{"compound": "monoclinic Sc3YLi4Te8", "space_group": "C2/m, No. 12", "method": "GGA-PBEsol", "transverse sound velocity vt of the polycrystalline aggregate [km/s]": 2.372, "Debye temperature from elastic wave velocities [K]": 266.7}
{"compound": "CoFeAs", "space_group": "P4/nmm", "method": "GGA-PBEsol", "transverse sound velocity vt of the polycrystalline aggregate [km/s]": 2.916, "Debye temperature from elastic wave velocities [K]": 425.0}
{"compound": "triclinic C6H10ClNPbS2", "space_group": "P-1, No. 2", "method": "rVV10", "remark": "doubtful: it relaxed to a cell whose proportions differ from the given one's by over 8%", "transverse sound velocity vt of the polycrystalline aggregate [km/s]": 1.509, "Debye temperature from elastic wave velocities [K]": 221.2}
{"compound": "monoclinic CaSbO3", "space_group": "C2/m, No. 12", "system": "same cell size and shape as SrSbO3", "method": "GGA-PBEsol", "transverse sound velocity vt of the polycrystalline aggregate [km/s]": 3.102, "Debye temperature from elastic wave velocities [K]": 425.8}
{"compound": "orthorhombic Hg3SnS4", "space_group": "Pmm2, No. 25", "method": "SevenNet-0 (machine-learned potential)", "transverse sound velocity vt of the polycrystalline aggregate [km/s]": 0.676, "Debye temperature from elastic wave velocities [K]": 75.13}
{"compound": "monoclinic InHgAgTe3", "space_group": "Cc, No. 9", "method": "PET-OMat-S (machine-learned potential)", "transverse sound velocity vt of the polycrystalline aggregate [km/s]": 1.450, "Debye temperature from elastic wave velocities [K]": 146.8}
{"compound": "hexagonal Ni5Ti", "space_group": "P63/mmc, No. 194", "method": "GGA-PBEsol", "transverse sound velocity vt of the polycrystalline aggregate [km/s]": 3.066, "Debye temperature from elastic wave velocities [K]": 455.9}
{"compound": "MoCo3Si2", "space_group": "P4/mmm", "system": "on the lattice of MoRu3Si2", "method": "GGA-PBEsol", "transverse sound velocity vt of the polycrystalline aggregate [km/s]": 2.660, "Debye temperature from elastic wave velocities [K]": 376.8}